Ga2InNi9 (P4/mmm) by r2SCAN meta-GGA => resistivity times mean free path along worst axis 16.4 ×10⁻¹⁶ Ω m², spin polarisation of current 14 %
Sc3NbCo4 (I4/mmm) by r2SCAN meta-GGA => resistivity times mean free path along worst axis 20.6 ×10⁻¹⁶ Ω m², spin polarisation of current 41 %
zirconium monogermanide (Cmcm) by r2SCAN meta-GGA => resistivity times mean free path along worst axis 27.5 ×10⁻¹⁶ Ω m²
HfTi6Sn (Amm2) by r2SCAN meta-GGA => resistivity times mean free path along worst axis 32.4 ×10⁻¹⁶ Ω m², spin polarisation of current 31 %
NbHf4Sc3N8 (R-3m) by r2SCAN meta-GGA => resistivity times mean free path along worst axis 13.6 ×10⁻¹⁶ Ω m²
CrNi3Ir (P21/m) by r2SCAN meta-GGA => resistivity times mean free path along worst axis 24.1 ×10⁻¹⁶ Ω m²
BaLa3 (R-3m) by r2SCAN meta-GGA => resistivity times mean free path along worst axis 29.4 ×10⁻¹⁶ Ω m²
Al5PdRh4 (P4/mmm) by r2SCAN meta-GGA => resistivity times mean free path along worst axis 18.9 ×10⁻¹⁶ Ω m²